Q: What does LAK on r²SCAN geometries give for an O atom (neighbours Zn at 1.85 Å (which has 4 O), In at 2.11 Å (4 O), In at 2.15 Å (6 O); 2.87 Å from the defect) at an O vacancy (charge +1; the missing O was bonded to 2 In and 1 Ga; nearest metals In at 1.9 Å, In at 2.2 Å, Ga at 2.9 Å, Ga at 3.2 Å and Zn at 3.2 Å) in low-density amorphous InGaZnO4 (5.53 g/cm³) (remark: not checked against measurements; a learned potential made the glass; this form is never the stable one in HSE06)?
A: The oxygen-17 isotropic hyperfine coupling (HFC) is -59.5 MHz, the smallest-magnitude ¹⁷O A-tensor principal component is -47.7 MHz, the intermediate-magnitude principal value of the ¹⁷O hyperfine tensor is -48.0 MHz and the principal value of A(¹⁷O) with the largest magnitude is -82.8 MHz.